Relaxed structures from a DFT study of an Al vacancy near the interface of SiO2 on the polar faces of Al0.25Ga0.75N

They can include metastable forms and reference structures, such as a clean host or a free molecule. Learned potentials proposed many of the starting structures, and made any amorphous part.

A periodic cell (Al19Ga59H6N75O73Si33, charge +1, net moment 4 μB), relaxed in HSE06:
265
Lattice="11.4786 0 0 -0.4415 11.4701 0 0.8757 -0.6175 24.9292" pbc="T T T"
N 2.306 8.827 0.45
N 8.499 7.168 0.49
N 4.628 11.055 0.588
N 9.412 4.147 0.684
N 6.244 4.884 0.747
N 3.3 5.706 0.72
N 0.165 6.434 0.703
N 5.426 7.925 0.69
N 10.76 9.554 0.841
N 1.885 0.408 0.872
N 10.379 1.128 0.931
N 7.233 1.901 0.865
N 4.139 2.688 0.948
N 1.038 3.385 0.852
N 7.792 10.313 0.854
Ga 8.036 5.395 1.234
Ga 10.302 7.704 1.22
Ga 4.098 9.293 1.203
Ga 6.8 0.082 1.329
Ga 3.748 0.843 1.297
Ga 11.16 4.69 1.335
Ga 1.924 7.022 1.251
Ga 7.226 8.504 1.296
Al 1.056 10.059 1.267
Ga 9.02 2.386 1.402
Ga 2.792 3.963 1.416
Al 5.024 6.164 1.365
Al 9.498 10.85 1.426
Al 0.598 1.648 1.456
Ga 5.914 3.16 1.491
N 8.047 5.442 3.226
N 1.974 7.01 3.24
N 10.287 7.719 3.204
N 4.111 9.228 3.218
N 1.103 9.985 3.191
N 6.783 0.094 3.284
N 3.728 0.859 3.277
N 0.634 1.642 3.323
N 11.177 4.688 3.286
N 5.012 6.215 3.273
N 7.169 8.481 3.254
N 9.458 10.794 3.303
N 8.983 2.403 3.35
N 5.915 3.198 3.405
N 2.812 3.992 3.353
Al 5.429 7.987 3.829
Al 2.378 8.756 3.849
Ga 10.789 9.498 3.85
Ga 1.957 0.325 3.864
Ga 10.333 1.123 3.918
Ga 4.127 2.656 3.934
Ga 1.036 3.434 3.937
Ga 9.4 4.207 3.916
Al 6.335 4.966 3.889
Al 3.257 5.745 3.879
Ga 0.171 6.479 3.861
Ga 8.53 7.211 3.861
Ga 7.671 10.285 3.878
Ga 4.583 11.035 3.88
Ga 7.219 1.872 3.957
N 1.948 0.339 5.821
N 6.347 4.965 5.787
N 3.224 5.757 5.783
N 0.195 6.454 5.848
N 8.543 7.234 5.816
N 5.419 8.028 5.772
N 2.393 8.739 5.776
N 10.778 9.513 5.809
N 7.632 10.326 5.84
N 4.609 11.029 5.848
N 10.329 1.114 5.86
N 7.201 1.841 5.901
N 4.122 2.658 5.884
N 1.002 3.444 5.873
N 9.45 4.216 5.872
Al 4.128 9.277 6.334
Ga 8.992 2.398 6.445
Ga 2.783 3.962 6.44
Al 11.193 4.699 6.442
Ga 5.011 6.231 6.401
Al 1.934 6.989 6.401
Ga 10.313 7.742 6.446
Ga 7.199 8.514 6.384
Ga 1.059 10.033 6.444
Ga 9.437 10.786 6.431
Al 6.772 0.09 6.463
Ga 3.708 0.848 6.464
Ga 0.625 1.623 6.459
Ga 5.909 3.188 6.471
Ga 8.088 5.464 6.501
N 3.979 9.454 8.226
N 11.197 4.674 8.334
N 1.951 6.974 8.322
N 7.438 8.555 8.311
N 6.767 0.107 8.378
N 3.678 0.903 8.431
N 0.659 1.581 8.41
N 8.99 2.387 8.372
N 5.883 3.218 8.44
N 2.805 3.92 8.385
N 5.015 5.953 8.351
N 10.302 7.768 8.407
N 1.062 10.098 8.425
N 9.452 10.783 8.379
N 8.05 5.443 8.471
Al 4.123 2.692 8.934
Ga 0.141 6.462 8.939
Al 1.964 0.377 9.042
Ga 10.326 1.111 8.968
Ga 7.228 1.908 9.02
Ga 1.033 3.389 9.028
Ga 9.438 4.162 9.01
Ga 3.24 5.679 9.047
Ga 2.349 8.756 8.957
Ga 7.679 10.334 9.02
Ga 8.563 7.201 9.129
Ga 10.773 9.544 9.073
Ga 4.578 11.099 9.062
Al 6.377 4.907 9.169
N 4.094 2.74 10.773
N 10.302 1.119 10.873
N 9.44 4.116 10.922
N 0.18 6.5 10.866
N 2.394 8.707 10.892
N 7.687 10.28 10.932
N 1.997 0.399 10.998
N 7.26 1.913 10.975
N 0.995 3.32 10.976
N 3.226 5.744 11.024
N 4.532 11.024 11.037
N 6.317 4.941 11.123
N 8.533 7.246 11.061
N 10.824 9.586 11.078
Al 1.894 6.97 11.22
Ga 6.797 0.114 11.54
Ga 3.801 1.022 11.511
Al 9.032 2.379 11.547
Ga 11.204 4.681 11.529
Al 0.55 1.552 11.553
Ga 5.824 3.073 11.588
Ga 2.747 3.894 11.647
Ga 1.16 10.072 11.574
Ga 9.435 10.845 11.564
Ga 8.173 5.404 11.681
Ga 10.353 7.742 11.748
N 5.328 8.105 11.783
Ga 7.284 8.556 11.78
Al 3.888 9.413 11.825
Ga 4.956 6.144 11.927
O 5.058 1.986 13.031
O 11.722 0.974 13.17
O 9.33 2.165 13.235
H 2.807 3.823 13.172
O 2.631 9.781 13.171
O 6.934 -0.104 13.3
O 11.376 5.163 13.26
H 10.555 7.853 13.266
O 8.696 5.251 13.389
O 7.648 8.935 13.524
O 4.941 5.904 13.73
O 9.091 11.084 13.721
Si 10.31 1.118 13.954
Si 7.527 10.435 14.079
Si 10.083 5.242 14.206
Si 5.184 2.283 14.649
O 3.275 7.685 14.591
Si 2.995 9.263 14.73
O 6.384 3.392 14.78
O 4.399 10.009 14.93
Si 4.087 6.335 15.03
O 3.719 2.76 15.132
O 10.172 4.008 15.234
O 10.076 6.556 15.184
O 2.914 5.249 15.323
O 5.554 1.004 15.543
O 10.621 1.467 15.491
O 6.919 10.513 15.583
O 1.146 3.212 15.727
Si 2.667 3.743 15.868
O 7.731 5.592 15.888
O 1.89 9.514 15.867
Si 5.359 10.918 15.868
Si 11.057 2.951 16.039
Si 7.106 4.078 16.073
Si 8.927 6.661 16.301
O 4.987 6.593 16.386
O 8.624 8.256 16.546
O 10.913 9.631 16.659
O 8.122 3.024 16.752
O 5.898 4.278 17.134
Si 0.95 9.371 17.2
O 2.984 3.744 17.427
Si 9.467 9.379 17.372
O 4.87 10.579 17.356
O 10.599 3.049 17.596
O 8.612 10.732 17.645
Si 5.561 5.757 17.695
O 9.438 6.153 17.749
O 1.062 7.913 17.935
Si 9.044 2.96 18.095
O 1.407 10.521 18.261
O 6.898 6.266 18.505
Si 3.115 4.583 18.781
O 4.375 5.604 18.766
Si 5.36 -0.465 18.916
O 8.849 1.577 18.879
Si 8.407 5.765 18.938
O 9.878 8.906 18.867
Si 8.461 0.024 18.971
O 1.811 5.518 18.981
O 4.481 0.885 19.132
O 8.555 4.154 19.088
O 6.89 -0.097 19.175
Si 1.373 7.041 19.293
Si 1.67 -0.391 19.787
O 3.363 3.414 19.85
O 4.431 9.717 19.789
O 2.096 1.152 19.992
O 2.602 7.784 20.027
Si 3.574 1.837 20.099
Si 9.944 9.834 20.203
O 11.178 10.862 20.215
O 8.892 6.49 20.29
O 11.567 6.873 20.284
O 8.649 10.776 20.28
Si 3.26 9.085 20.72
O 2.129 10.233 20.822
Si 10.174 7.115 21.058
O 10.031 8.705 21.334
O 4.338 1.879 21.517
O 5.809 -0.253 22.088
O 3.644 8.652 22.244
Si 5.255 1.151 22.599
O 10.094 6.45 22.565
O 5.367 4.198 23.224
O 6.152 8.627 23.166
O 11.486 4.273 23.284
O 2.768 4.692 23.349
O 1.567 7.301 23.257
O 6.439 1.938 23.382
O 10.213 1.91 23.385
O 8.79 4.098 23.396
O 7.402 6.246 23.405
O 1.561 0.866 23.511
Ga 6.031 10.365 23.518
O 8.214 -0.573 23.594
O 4.682 6.608 23.553
O 8.731 8.319 23.586
Si 2.709 8.368 23.554
O 10.347 10.337 23.644
O 4.145 0.629 23.743
Ga 7.027 3.713 23.718
Ga 1.204 5.559 23.673
Si 8.957 6.734 23.68
O 2.016 9.849 23.695
Si 10.22 3.453 23.794
Si 4.216 5.071 23.844
Si 6.156 7.227 23.84
Ga 11.293 0.584 23.874
Si 2.728 -0.067 24.041
Si 8.875 9.844 24.013
H 8.076 1.259 24.77
H 1.939 2.747 24.757
H 11.581 9.038 24.752
H 5.114 2.111 24.865

A periodic cell (Al19Ga59H6N75O73Si33, net moment 3 μB), relaxed in HSE06:
265
Lattice="11.4786 0 0 -0.4415 11.4701 0 0.8757 -0.6175 24.9292" pbc="T T T"
N 2.298 8.827 0.442
N 8.493 7.168 0.488
N 4.621 11.051 0.581
N 9.404 4.145 0.677
N 6.238 4.881 0.739
N 3.293 5.703 0.711
N 0.159 6.432 0.697
N 5.421 7.922 0.681
N 1.031 3.381 0.849
N 10.755 9.552 0.837
N 7.784 10.313 0.845
N 1.878 0.403 0.868
N 10.372 1.127 0.928
N 7.225 1.898 0.86
N 4.13 2.683 0.947
Ga 8.029 5.394 1.236
Ga 10.296 7.702 1.224
Ga 4.091 9.29 1.206
Ga 6.791 0.079 1.335
Ga 3.742 0.837 1.306
Ga 11.153 4.688 1.335
Ga 1.918 7.02 1.254
Ga 7.218 8.503 1.297
Al 1.05 10.054 1.276
Ga 9.011 2.384 1.402
Ga 2.785 3.96 1.418
Al 5.016 6.161 1.363
Al 9.49 10.846 1.427
Al 0.592 1.644 1.46
Ga 5.905 3.157 1.491
N 8.036 5.437 3.22
N 1.966 7.005 3.234
N 10.277 7.714 3.2
N 7.158 8.477 3.243
N 4.1 9.222 3.201
N 1.097 9.977 3.192
N 6.771 0.088 3.28
N 3.72 0.85 3.276
N 0.625 1.636 3.322
N 8.971 2.399 3.345
N 2.803 3.987 3.35
N 11.166 4.684 3.28
N 5.001 6.208 3.263
N 9.448 10.789 3.298
N 5.904 3.194 3.401
Al 5.415 7.985 3.833
Ga 1.95 0.317 3.875
Ga 10.321 1.117 3.919
Ga 4.117 2.647 3.94
Ga 1.027 3.43 3.938
Ga 9.389 4.203 3.917
Al 6.321 4.963 3.893
Al 3.249 5.741 3.884
Ga 0.164 6.476 3.866
Ga 8.517 7.208 3.862
Al 2.377 8.75 3.865
Ga 10.78 9.494 3.855
Ga 7.658 10.279 3.882
Ga 4.571 11.019 3.899
Ga 7.206 1.866 3.959
N 5.406 8.022 5.745
N 1.936 0.329 5.823
N 6.331 4.961 5.784
N 3.213 5.75 5.782
N 0.182 6.447 5.843
N 8.525 7.228 5.809
N 2.388 8.726 5.776
N 10.766 9.506 5.805
N 7.618 10.319 5.832
N 4.599 11.016 5.848
N 10.312 1.108 5.854
N 7.187 1.837 5.896
N 4.109 2.647 5.882
N 0.989 3.439 5.869
N 9.436 4.21 5.866
Ga 8.975 2.393 6.446
Ga 2.774 3.957 6.444
Al 11.179 4.693 6.442
Ga 5 6.243 6.412
Al 1.925 6.985 6.411
Ga 10.294 7.734 6.442
Ga 7.168 8.506 6.388
Al 4.127 9.261 6.442
Ga 9.42 10.777 6.43
Al 6.754 0.082 6.464
Ga 3.702 0.83 6.48
Ga 0.611 1.615 6.453
Ga 5.892 3.185 6.476
Ga 8.071 5.46 6.5
Ga 1.058 10.013 6.452
N 11.177 4.666 8.33
N 5.005 5.957 8.348
N 1.927 6.965 8.326
N 7.408 8.543 8.303
N 4.086 9.32 8.271
N 6.747 0.105 8.368
N 3.662 0.899 8.439
N 0.633 1.578 8.398
N 8.968 2.383 8.369
N 5.864 3.215 8.439
N 2.791 3.914 8.385
N 10.272 7.754 8.396
N 1.036 10.076 8.421
N 9.425 10.776 8.372
N 8.033 5.432 8.466
Al 4.106 2.679 8.931
Ga 0.124 6.461 8.927
Ga 2.432 8.77 8.914
Al 1.937 0.357 8.997
Ga 10.302 1.103 8.956
Ga 7.2 1.892 9.014
Ga 1.02 3.384 9.019
Ga 9.418 4.156 9.009
Ga 3.233 5.683 9.033
Ga 10.753 9.531 9.044
Ga 7.641 10.32 9.002
Ga 4.548 10.981 9.001
Ga 8.53 7.196 9.122
Al 6.356 4.908 9.166
N 4.074 2.726 10.78
N 10.279 1.114 10.864
N 9.422 4.111 10.924
N 0.155 6.492 10.855
N 2.364 8.705 10.88
N 7.657 10.274 10.919
N 1.946 0.38 10.953
N 7.245 1.904 10.965
N 0.98 3.314 10.967
N 3.208 5.735 11.019
N 4.508 11.008 11.019
N 6.302 4.933 11.121
N 8.509 7.236 11.056
N 10.78 9.572 11.051
Al 1.875 6.968 11.173
Ga 3.749 0.973 11.379
Ga 6.759 0.109 11.524
Al 0.528 1.548 11.53
Al 9.009 2.371 11.539
Ga 11.189 4.677 11.519
Ga 1.117 10.047 11.485
Ga 9.403 10.836 11.53
Ga 5.813 3.065 11.597
Ga 2.731 3.887 11.648
Ga 8.155 5.399 11.685
Ga 10.327 7.734 11.73
N 5.312 8.096 11.775
Ga 7.258 8.552 11.768
Al 3.869 9.398 11.801
Ga 4.939 6.142 11.913
O 5.135 2.056 13.061
O 11.72 0.998 13.159
O 9.318 2.175 13.232
H 2.781 3.82 13.175
H 10.538 7.846 13.248
O 2.678 9.751 13.183
O 6.927 -0.112 13.287
O 11.375 5.154 13.253
O 8.697 5.268 13.397
O 7.654 8.938 13.51
O 4.945 5.91 13.726
O 9.092 11.093 13.71
Si 10.307 1.128 13.938
Si 7.533 10.438 14.059
Si 10.088 5.25 14.204
Si 5.236 2.321 14.664
O 3.324 7.7 14.669
Si 3.03 9.278 14.738
O 6.423 3.437 14.831
Si 4.122 6.334 15.044
O 4.415 10.049 14.971
O 3.763 2.774 15.16
O 10.19 4.022 15.245
O 10.097 6.563 15.189
O 2.939 5.259 15.343
O 10.63 1.478 15.478
O 5.614 1.041 15.564
O 6.952 10.527 15.576
O 1.174 3.213 15.723
Si 2.695 3.749 15.873
O 7.768 5.599 15.936
O 1.904 9.533 15.865
Si 5.401 10.952 15.876
Si 11.082 2.955 16.028
Si 7.15 4.085 16.124
Si 8.964 6.675 16.318
O 5.044 6.561 16.397
O 8.651 8.268 16.561
O 10.928 9.659 16.676
O 8.17 3.021 16.782
O 5.96 4.265 17.211
Si 0.972 9.391 17.195
O 2.997 3.756 17.439
Si 9.484 9.398 17.387
O 4.94 10.612 17.378
O 10.649 3.046 17.596
Si 5.604 5.755 17.723
O 8.62 10.743 17.672
O 9.483 6.181 17.771
O 1.076 7.935 17.94
Si 9.101 2.966 18.115
O 1.434 10.539 18.261
O 6.936 6.277 18.539
Si 3.139 4.601 18.786
O 4.402 5.619 18.782
Si 5.397 -0.436 18.934
O 8.908 1.59 18.915
O 9.897 8.919 18.881
Si 8.49 0.043 19.003
O 1.838 5.541 18.984
Si 8.451 5.779 18.954
O 4.502 0.906 19.138
O 8.619 4.17 19.103
O 6.919 -0.05 19.225
Si 1.397 7.063 19.294
Si 1.695 -0.371 19.783
O 4.462 9.74 19.799
O 3.383 3.435 19.86
O 2.112 1.174 19.984
O 2.627 7.812 20.02
Si 3.59 1.856 20.102
Si 9.973 9.844 20.217
O 11.204 10.877 20.214
O 8.927 6.505 20.309
O 11.599 6.884 20.296
O 8.677 10.782 20.306
Si 3.285 9.108 20.724
O 2.157 10.26 20.821
Si 10.21 7.127 21.076
O 10.076 8.717 21.347
O 4.344 1.888 21.523
O 5.801 -0.256 22.094
O 3.65 8.661 22.248
Si 5.252 1.15 22.606
O 10.116 6.459 22.58
O 5.364 4.194 23.218
O 1.571 7.299 23.243
O 6.157 8.624 23.156
O 11.484 4.27 23.278
O 2.765 4.695 23.336
O 6.439 1.935 23.383
O 10.213 1.91 23.374
O 8.786 4.092 23.382
O 7.408 6.248 23.397
O 1.556 0.865 23.505
O 4.685 6.604 23.541
Ga 6.026 10.359 23.525
O 8.209 -0.574 23.581
O 8.734 8.323 23.573
Si 2.706 8.371 23.554
O 10.341 10.342 23.637
O 4.136 0.632 23.74
Ga 7.024 3.712 23.72
Ga 1.201 5.559 23.673
Si 8.961 6.739 23.682
O 2.008 9.851 23.681
Si 10.216 3.452 23.79
Si 4.213 5.069 23.839
Si 6.157 7.226 23.835
Ga 11.289 0.586 23.878
Si 2.721 -0.069 24.041
Si 8.87 9.847 24.009
H 11.578 9.035 24.748
H 8.065 1.254 24.766
H 1.932 2.741 24.755
H 5.103 2.104 24.864

A periodic cell (Al19Ga59H6N75O73Si33, net moment 1 μB), relaxed in HSE06:
265
Lattice="11.4786 0 0 -0.4415 11.4701 0 0.8757 -0.6175 24.9292" pbc="T T T"
N 2.297 8.827 0.442
N 8.493 7.168 0.488
N 4.62 11.051 0.58
N 9.403 4.145 0.676
N 6.238 4.881 0.738
N 3.292 5.703 0.71
N 0.158 6.432 0.696
N 5.42 7.922 0.68
N 1.03 3.381 0.848
N 10.754 9.552 0.836
N 7.783 10.312 0.845
N 1.877 0.403 0.867
N 10.371 1.127 0.927
N 7.224 1.898 0.859
N 4.13 2.683 0.946
Ga 8.028 5.394 1.236
Ga 10.296 7.703 1.223
Ga 4.09 9.29 1.205
Ga 6.79 0.079 1.334
Ga 3.741 0.837 1.305
Ga 11.152 4.688 1.334
Ga 1.917 7.02 1.253
Ga 7.217 8.503 1.297
Al 1.049 10.055 1.276
Ga 9.01 2.384 1.401
Ga 2.784 3.96 1.417
Al 5.016 6.161 1.363
Al 9.489 10.847 1.425
Al 0.591 1.644 1.459
Ga 5.904 3.157 1.49
N 8.035 5.437 3.22
N 1.965 7.005 3.233
N 10.276 7.714 3.199
N 7.157 8.477 3.243
N 4.099 9.222 3.2
N 1.096 9.977 3.191
N 6.769 0.088 3.279
N 3.719 0.85 3.275
N 0.624 1.636 3.321
N 8.97 2.399 3.344
N 2.802 3.987 3.349
N 11.165 4.684 3.28
N 5 6.209 3.263
N 9.447 10.789 3.296
N 5.903 3.194 3.4
Al 5.413 7.985 3.833
Ga 1.949 0.317 3.874
Ga 10.32 1.117 3.917
Ga 4.116 2.646 3.939
Ga 1.026 3.431 3.937
Ga 9.388 4.203 3.916
Al 6.321 4.963 3.892
Al 3.248 5.741 3.883
Ga 0.163 6.476 3.865
Ga 8.516 7.208 3.861
Al 2.376 8.75 3.864
Ga 10.78 9.494 3.854
Ga 7.657 10.279 3.88
Ga 4.57 11.018 3.898
Ga 7.205 1.866 3.957
N 5.404 8.022 5.746
N 1.935 0.329 5.822
N 6.33 4.96 5.783
N 3.212 5.75 5.781
N 0.181 6.446 5.843
N 8.524 7.228 5.807
N 2.387 8.726 5.775
N 10.764 9.506 5.804
N 7.616 10.319 5.831
N 4.598 11.016 5.846
N 10.311 1.109 5.853
N 7.186 1.837 5.894
N 4.107 2.647 5.881
N 0.988 3.439 5.868
N 9.435 4.21 5.866
Ga 8.974 2.393 6.444
Ga 2.773 3.956 6.442
Al 11.178 4.693 6.441
Ga 4.999 6.243 6.407
Al 1.924 6.986 6.41
Ga 10.293 7.734 6.44
Ga 7.167 8.506 6.385
Al 4.124 9.263 6.447
Ga 9.419 10.777 6.428
Al 6.753 0.081 6.463
Ga 3.701 0.829 6.48
Ga 0.61 1.615 6.452
Ga 5.891 3.184 6.474
Ga 8.07 5.459 6.498
Ga 1.057 10.013 6.452
N 11.176 4.666 8.328
N 5.004 5.947 8.345
N 1.927 6.966 8.326
N 7.414 8.542 8.301
N 4.086 9.319 8.271
N 6.745 0.105 8.366
N 3.659 0.902 8.438
N 0.63 1.579 8.396
N 8.966 2.383 8.368
N 5.862 3.214 8.438
N 2.79 3.915 8.384
N 10.271 7.754 8.394
N 1.032 10.076 8.42
N 9.422 10.777 8.37
N 8.032 5.431 8.466
Al 4.104 2.679 8.931
Ga 0.124 6.461 8.926
Ga 2.434 8.773 8.911
Al 1.935 0.358 8.993
Ga 10.3 1.103 8.955
Ga 7.199 1.89 9.012
Ga 1.019 3.384 9.017
Ga 9.418 4.155 9.008
Ga 3.23 5.683 9.033
Ga 10.75 9.531 9.041
Ga 7.639 10.321 9.001
Ga 4.543 10.977 8.997
Ga 8.533 7.193 9.122
Al 6.358 4.903 9.167
N 4.073 2.725 10.78
N 1.942 0.381 10.95
N 10.277 1.114 10.863
N 9.421 4.111 10.923
N 0.154 6.492 10.853
N 2.362 8.706 10.881
N 7.654 10.274 10.918
N 7.243 1.904 10.963
N 0.979 3.315 10.966
N 3.208 5.736 11.018
N 10.775 9.571 11.048
N 4.506 11.008 11.018
N 6.301 4.933 11.121
N 8.508 7.236 11.055
Al 1.874 6.969 11.172
Ga 3.746 0.971 11.372
Ga 6.756 0.108 11.524
Al 0.526 1.549 11.528
Al 9.008 2.371 11.538
Ga 11.188 4.678 11.518
Ga 1.112 10.047 11.475
Ga 9.4 10.836 11.528
Ga 5.812 3.064 11.597
Ga 2.73 3.887 11.648
Ga 8.154 5.398 11.686
Ga 10.326 7.733 11.73
N 5.311 8.095 11.777
Ga 7.257 8.552 11.768
Al 3.867 9.399 11.803
Ga 4.938 6.141 11.915
O 5.139 2.06 13.063
O 11.72 1.001 13.158
O 9.318 2.176 13.23
H 2.781 3.821 13.175
H 10.537 7.845 13.247
O 2.686 9.749 13.187
O 6.926 -0.114 13.285
O 11.375 5.155 13.252
O 8.698 5.269 13.397
O 7.656 8.938 13.509
O 4.946 5.912 13.727
O 9.093 11.094 13.705
Si 10.308 1.13 13.936
Si 7.534 10.438 14.058
Si 10.089 5.25 14.204
Si 5.24 2.322 14.666
O 3.326 7.7 14.679
Si 3.035 9.278 14.742
O 6.425 3.439 14.835
Si 4.125 6.333 15.048
O 4.419 10.047 14.981
O 3.765 2.771 15.162
O 10.193 4.023 15.245
O 10.098 6.563 15.19
O 2.942 5.256 15.344
O 10.631 1.479 15.476
O 5.619 1.042 15.564
O 6.958 10.528 15.575
O 1.177 3.212 15.724
Si 2.698 3.747 15.874
O 7.772 5.597 15.94
O 1.904 9.535 15.866
Si 5.407 10.953 15.88
Si 11.084 2.954 16.028
Si 7.154 4.083 16.128
Si 8.967 6.674 16.321
O 5.048 6.556 16.4
O 8.652 8.267 16.563
O 10.926 9.661 16.679
O 8.175 3.018 16.785
O 5.966 4.262 17.218
Si 0.972 9.394 17.196
O 3.002 3.755 17.44
Si 9.483 9.398 17.39
O 4.953 10.616 17.383
O 10.653 3.045 17.596
Si 5.608 5.753 17.728
O 8.616 10.741 17.678
O 9.487 6.181 17.773
O 1.075 7.938 17.942
Si 9.105 2.965 18.117
O 1.435 10.542 18.261
O 6.94 6.276 18.542
Si 3.14 4.602 18.787
O 4.406 5.617 18.785
Si 5.4 -0.432 18.939
O 8.916 1.589 18.918
O 9.897 8.918 18.883
Si 8.492 0.044 19.01
O 1.84 5.543 18.98
Si 8.456 5.779 18.956
O 4.501 0.907 19.139
O 8.624 4.169 19.104
O 6.92 -0.041 19.237
Si 1.399 7.065 19.294
Si 1.695 -0.371 19.784
O 4.464 9.743 19.801
O 3.38 3.436 19.863
O 2.112 1.175 19.987
O 2.631 7.813 20.018
Si 3.589 1.858 20.103
Si 9.975 9.843 20.219
O 11.204 10.878 20.213
O 8.931 6.504 20.311
O 11.603 6.884 20.298
O 8.678 10.78 20.311
Si 3.287 9.109 20.724
O 2.157 10.259 20.82
Si 10.214 7.126 21.078
O 10.081 8.717 21.349
O 4.345 1.89 21.523
O 5.799 -0.256 22.095
O 3.651 8.662 22.248
Si 5.252 1.151 22.607
O 10.118 6.459 22.582
O 5.364 4.195 23.217
O 1.571 7.299 23.242
O 6.157 8.624 23.155
O 11.485 4.269 23.278
O 2.765 4.694 23.336
O 6.439 1.935 23.384
O 10.212 1.91 23.373
O 8.786 4.093 23.381
O 7.408 6.248 23.396
O 1.555 0.865 23.505
O 4.684 6.604 23.54
Ga 6.024 10.359 23.524
O 8.207 -0.574 23.58
O 8.734 8.323 23.572
Si 2.706 8.371 23.553
O 10.34 10.342 23.636
O 4.134 0.634 23.741
Ga 7.024 3.713 23.72
Ga 1.201 5.558 23.672
Si 8.96 6.739 23.681
O 2.008 9.851 23.679
Si 10.216 3.452 23.789
Si 4.213 5.069 23.838
Si 6.157 7.225 23.834
Ga 11.287 0.586 23.877
Si 2.72 -0.069 24.04
Si 8.869 9.847 24.008
H 11.577 9.035 24.747
H 8.064 1.254 24.765
H 1.931 2.741 24.754
H 5.102 2.105 24.864
